DFT results

Q: What does r²SCAN give for TiCu2Ge (#123)?
A: The density of states within about 0.2 eV of the Fermi level is 0.570 states/eV per atom, the mean Fermi velocity is 3.681 10⁵ m/s, the Drude plasma energy (mean over directions) is 4.333 eV, the Drude plasma energy (in the basal plane) is 4.596 eV, the Drude plasma energy (along c) is 3.753 eV and the resistivity times mean free path, ρλ (mean over directions) is 12.16 10⁻¹⁶ Ω m².